Computed values

formula  symmetry  case  theory  remark  result
ZrSc3InGa  No. 156  -  DFT (PBE)  -  density of electronic states g(E) within roughly 0.4 eV on either side of the Fermi level 1.091 states/eV per atom; E_mix (ref. Sc4InGa and Zr4InGa, both P-6m2) 7.542 meV per atom
ordered Hf0.75Ti0.25N  No. 221  -  rev-vdW-DF2  -  density of electronic states g(E) within roughly 0.4 eV on either side of the Fermi level 0.364 states/eV per atom
C14 Laves phase NbFe2  -  -  DFT (PBE)  doubtful  density of electronic states g(E) within roughly 0.4 eV on either side of the Fermi level 1.253 states/eV per atom; spin polarization near the Fermi level 2.15 %; maximum site-projected spin moment 1.038 Bohr magnetons
MgIr2Si  Fm-3m  neutral Si-on-Ir antisite, 32-atom cell  DFT (PBEsol)  -  density of electronic states g(E) within roughly 0.4 eV on either side of the Fermi level 0.285 states/eV per atom
AuAg4In3  No. 187  -  DFT (PBEsol)  -  density of electronic states g(E) within roughly 0.4 eV on either side of the Fermi level 0.314 states/eV per atom
NaCu2  No. 227  zirconium dopant on a sodium site, 1 out of 8  DFT-LDA  -  density of electronic states g(E) within roughly 0.4 eV on either side of the Fermi level 0.373 states/eV per atom
Ta3Nb3C2N4  No. 8  -  r2SCAN meta-GGA  -  density of electronic states g(E) within roughly 0.4 eV on either side of the Fermi level 0.227 states/eV per atom
InGaNSb  No. 156  tin dopant on a gallium site, 11.1% Sn-doped  DFT-LDA  -  density of electronic states g(E) within roughly 0.4 eV on either side of the Fermi level 0.225 states/eV per atom
CaCuP  P63/mmc  neutral P interstitial, 24-atom cell  LAK  -  density of electronic states g(E) within roughly 0.4 eV on either side of the Fermi level 0.261 states/eV per atom
ordered Mg0.625Hg0.375  No. 193  neutral vacant magnesium site (8-fold site), 32 atoms per supercell  r2SCAN meta-GGA  -  density of electronic states g(E) within roughly 0.4 eV on either side of the Fermi level 0.326 states/eV per atom
Ta2NbSi6  No. 21  neutral vacant niobium site, 36 atoms per supercell  optB88-vdW  -  density of electronic states g(E) within roughly 0.4 eV on either side of the Fermi level 0.303 states/eV per atom
Fe2PCl  -  silicon dopant on a phosphorus site in a sheet, 11.1% Si-doped  WC  -  density of electronic states g(E) within roughly 0.4 eV on either side of the Fermi level 0.726 states/eV per atom; spin polarization near the Fermi level -15.09 %
TaWSSe3  P3m1  Sb substituting for W, 1 in 4  optB88-vdW  -  density of electronic states g(E) within roughly 0.4 eV on either side of the Fermi level 0.476 states/eV per atom
IrGa3  No. 136  -  SCAN  -  density of electronic states g(E) within roughly 0.4 eV on either side of the Fermi level 0.123 states/eV per atom
Zr3ScN4  Pm-3m  -  DFT (PBE)  -  density of electronic states g(E) within roughly 0.4 eV on either side of the Fermi level 0.304 states/eV per atom; E_mix (ref. ScN and ZrN, both Fm-3m) -21.88 meV per atom
SnSi7  P3m1  -  DFT (PBEsol)  -  density of electronic states g(E) within roughly 0.4 eV on either side of the Fermi level 0.094 states/eV per atom
ordered Sn0.625Ge0.125Si0.25  No. 8  -  DFT (PBE)  -  density of electronic states g(E) within roughly 0.4 eV on either side of the Fermi level 0.083 states/eV per atom; E_mix (ref. Ge3Si and Sn3Si, both R3m) 6.488 meV per atom
TaFeP  No. 62  -  DFT-LDA  -  density of electronic states g(E) within roughly 0.4 eV on either side of the Fermi level 0.418 states/eV per atom
Au  Im-3m  -  DFT (PBEsol)  doubtful  density of electronic states g(E) within roughly 0.4 eV on either side of the Fermi level 0.246 states/eV per atom
BaPt5  No. 191  biaxially strained by -1.5% in the (0001) plane  SCAN  -  density of electronic states g(E) within roughly 0.4 eV on either side of the Fermi level 0.581 states/eV per atom
V2TaNbO8  No. 21  -  DFT (PBEsol)  -  density of electronic states g(E) within roughly 0.4 eV on either side of the Fermi level 0.521 states/eV per atom; spin polarization near the Fermi level 89.52 %; maximum site-projected spin moment 1.707 Bohr magnetons; E_mix (ref. VNbO4 and VTaO4, both I-4m2) 1.222 meV per atom
ordered In0.5Ga0.5Te  No. 166  neutral interstitial indium, 28 atoms per supercell  DFT (PBEsol)  -  density of electronic states g(E) within roughly 0.4 eV on either side of the Fermi level 0.435 states/eV per atom
Au2In3Sb  R3m  Zn substituting for In (site 1 of 3), 1 in 12  DFT (PBEsol)  doubtful  density of electronic states g(E) within roughly 0.4 eV on either side of the Fermi level 0.325 states/eV per atom
Ti2HfCN2  No. 139  selenium dopant on a carbon site, 1 out of 5  vdW-DF-cx  -  density of electronic states g(E) within roughly 0.4 eV on either side of the Fermi level 0.364 states/eV per atom
Zr3Ti2Si3  P63/mcm  -  r2SCAN meta-GGA  -  density of electronic states g(E) within roughly 0.4 eV on either side of the Fermi level 0.539 states/eV per atom
Nb2CSn MAX phase  -  neutral vacant niobium site, 32 atoms per supercell  DFT (PBEsol)  -  density of electronic states g(E) within roughly 0.4 eV on either side of the Fermi level 0.519 states/eV per atom
ZrSnS2Te2  No. 156  lanthanum dopant on a zirconium site, 1 out of 4  DFT (PBEsol)  -  density of electronic states g(E) within roughly 0.4 eV on either side of the Fermi level 0.333 states/eV per atom
Fe4N  No. 221  oxygen dopant on a nitrogen site, 25% O-doped  PBE+U  -  density of electronic states g(E) within roughly 0.4 eV on either side of the Fermi level 0.463 states/eV per atom; spin polarization near the Fermi level -68.44 %; cell spin magnetic moment 44.8 Bohr magnetons; maximum site-projected spin moment 3.152 Bohr magnetons
Hf3C2N  No. 71  -  DFT (PBEsol)  -  density of electronic states g(E) within roughly 0.4 eV on either side of the Fermi level 0.180 states/eV per atom; largest normal-mode wavenumber at the simulation cell's Brillouin-zone center 652.0 cm⁻¹; ħω_p (directional average) 5.744 eV; directionally averaged resistivity–mean free path product 13.54 10⁻¹⁶ Ω m²; E_mix (ref. HfN and HfC, both Fm-3m) -62.05 meV per atom
MoRu3  No. 225  -  RPBE  -  density of electronic states g(E) within roughly 0.4 eV on either side of the Fermi level 1.526 states/eV per atom; spin polarization near the Fermi level -7.94 %; maximum site-projected spin moment 1.155 Bohr magnetons
Zr2AlP  No. 31  -  DFT (PBE)  -  density of electronic states g(E) within roughly 0.4 eV on either side of the Fermi level 0.372 states/eV per atom
β-tin Si  No. 141  substitutional gallium impurity, 1 out of 32  DFT (PBEsol)  -  density of electronic states g(E) within roughly 0.4 eV on either side of the Fermi level 0.370 states/eV per atom